First-principles data

Calculations on an ordered monolayer of the carboxylic acid C13H10O2 (R-COOH → RCOO* + H*, R = biphenyl-4-yl, H* on a surface anion) on bare m-HfO₂(001) surface (surface density 3.79 molecules per nm², 2 in each cell) with optB88-vdW on rev-vdW-DF2 geometries (remark: this kind of calculation missed its lab check; such changes were mostly too negative; the surface may rebuild to a lower form; includes a rearrangement of the surface) yield a change in work function on coating (the step in the vacuum level, with no band bending) of -2.46 eV.

With optB88-vdW on rev-vdW-DF2 geometries, we obtain for an ordered monolayer of the sulfonic acid C10H5F17O3S (R-SO3H → RSO3* + ½ H2, R = 1H,1H,2H,2H-perfluorodecyl) on clean Au(111) (surface density 3.43 molecules per nm², 1 in each cell) (remark: this kind of calculation missed its lab check; such changes were mostly too negative; noisy by about 0.05 eV; without the herringbone reconstruction) a change in work function on coating of 1.33 eV.

Calculations on an ordered monolayer of the thiol C8H18S (R-SH → RS* + ½ H2, R = octyl) on adsorbate-free RuAl(110) (surface density 5.32 molecules per nm², 2 in each cell) with BEEF-vdW on rev-vdW-DF2 geometries (remark: this kind of calculation missed its lab check; r2SCAN+rVV10's magnetism here may be an artefact; such changes were mostly too negative) yield a change in work function on coating of -1.28 eV.

Calculations on an ordered monolayer of the carboxylic acid C13H23F3O2 (R-COOH → RCOO* + ½ H2, R = 12,12,12-trifluorododecyl) on clean Ag(111) (surface density 4.63 molecules per nm², 1 in each cell) with optB88-vdW on rev-vdW-DF2 geometries (remark: this kind of calculation missed its lab check; such changes were mostly too negative; noisy by about 0.05 eV) yield a change in work function on coating of 1.11 eV.

With BEEF-vdW on rev-vdW-DF2 geometries, we obtain for an ordered monolayer of the aminosilane C10H16F9NSi (O-H* + R-SiMe2(NMe2) → O-SiMe2R* + HNMe2, R = 1H,1H,2H,2H-perfluorohexyl) on (0001)-oriented β-Si₃N₄ functionalized with OH (6.0 nm⁻²) and NH (6.0 nm⁻²) (surface density 2 molecules per nm², 1 in each cell) (remark: this kind of calculation missed its lab check; such changes were mostly too negative) a change in work function on coating (the step in the vacuum level, with no band bending) of -0.37 eV.

With BEEF-vdW on rev-vdW-DF2 geometries, we obtain for an ordered monolayer of the carboxylic acid C13H26O2 (R-COOH → RCOO* + ½ H2, R = dodecyl) on adsorbate-free ZrN(100) (surface density 3.18 molecules per nm², 1 in each cell) (remark: this kind of calculation missed its lab check; such changes were mostly too negative) a change in work function on coating of 0.15 eV.

Calculations on an ordered monolayer of the thiol C6H6S (R-SH → RS* + H*, R = phenyl, H* on a surface anion) on bare wurtzite ZnO(10-10) (3.98 molecules per nm², 2 per cell) with BEEF-vdW on rev-vdW-DF2 geometries (remark: this kind of calculation missed its lab check; such changes were mostly too negative) yield a change in work function on coating (the step in the vacuum level, with no band bending) of -0.74 eV.

Calculations on an ordered monolayer of the phosphonic acid C4H11O3P (R-PO(OH)2 → RPO3* + H2, R = butyl) on bare Al(111) (3.63 molecules per nm², 1 per cell) with BEEF-vdW on rev-vdW-DF2 geometries (remark: this kind of calculation missed its lab check; such changes were mostly too negative; a thicker slab binds a little more weakly) yield a change in work function on coating of -1.01 eV.

Calculations on an ordered monolayer of the carboxylic acid C7H6O2 (R-COOH → RCOO* + H*, R = phenyl, H* on a surface anion) on adsorbate-free MgO(100) (surface density 3.25 molecules per nm², 2 in each cell) with BEEF-vdW on rev-vdW-DF2 geometries (remark: this kind of calculation missed its lab check; such changes were mostly too negative) yield a change in work function on coating (the step in the vacuum level, with no band bending) of 0.55 eV.

With rev-vdW-DF2, we obtain for an ordered monolayer of the phosphonic acid C11H26NO3P (R-PO(OH)2 → RPO3H* + ½ H2, R = 11-aminoundecyl) on bare Rh(111) (4.02 molecules per nm², 1 per cell) (remark: this kind of calculation missed its lab check; such changes were mostly too negative) a change in work function on coating of -2.07 eV.

With BEEF-vdW on rev-vdW-DF2 geometries, we obtain for an ordered monolayer of the alkyne C6H10 (C-H* + R-C≡CH → C-CH=CHR*, R = butyl) on H-terminated diamond(111), with one H on each top C atom (surface density 5.21 molecules per nm², 2 in each cell) (remark: this kind of calculation missed its lab check; such changes were mostly too negative) a change in work function on coating (the step in the vacuum level, with no band bending) of -0.42 eV.

With BEEF-vdW on rev-vdW-DF2 geometries, we obtain for an ordered monolayer of the phosphonic acid C18H39O3P (R-PO(OH)2 → RPO3H* + ½ H2, R = octadecyl) on bare θ-TaN(0001), ending in Ta (4.48 molecules per nm², 1 per cell) (remark: this kind of calculation missed its lab check; such changes were mostly too negative) a change in work function on coating of -3.33 eV.

With rev-vdW-DF2, we obtain for an ordered monolayer of the sulfonic acid C8H18O3S (R-SO3H → RSO3* + H*, R = octyl, H* on a surface anion) on adsorbate-free RuO₂(110) (surface density 5.1 molecules per nm², 2 in each cell) (remark: this kind of calculation missed its lab check; r2SCAN+rVV10's magnetism here may be an artefact; such changes were mostly too negative; not every molecule is bonded to the surface; protons moved, so the layer isn't quite the equation's product; without spin, though the layer may be magnetic) a change in work function on coating of -0.84 eV.

Calculations on an ordered monolayer of the amine C6H7N (R-NH2 → RNH2*, R = phenyl) on adsorbate-free rutile-type TiO₂(110) (surface density 3.49 molecules per nm², 2 in each cell) with BEEF-vdW on rev-vdW-DF2 geometries (remark: this kind of calculation missed its lab check; sensitive to the slab's thickness; such changes were mostly too negative) yield a change in work function on coating (the step in the vacuum level, with no band bending) of -1.81 eV.

Calculations on an ordered monolayer of the thiol C12H10S (R-SH → RS* + ½ H2, R = biphenyl-4-yl) on adsorbate-free NiAl(110) (surface density 3.46 molecules per nm², 2 in each cell) with optB88-vdW on rev-vdW-DF2 geometries (remark: this kind of calculation missed its lab check; such changes were mostly too negative; noisy by about 0.05 eV) yield a change in work function on coating of -1.15 eV.

With rev-vdW-DF2, we obtain for an ordered monolayer of the phosphonic acid C7H9O3P (R-PO(OH)2 → RPO3H* + H*, R = benzyl, H* on a surface anion) on adsorbate-free AlN(101̄0) (surface density 2.59 molecules per nm², 2 in each cell) (remark: this kind of calculation missed its lab check; such changes were mostly too negative; protons moved, so the layer isn't quite the equation's product) a change in work function on coating (the step in the vacuum level, with no band bending) of 0.45 eV.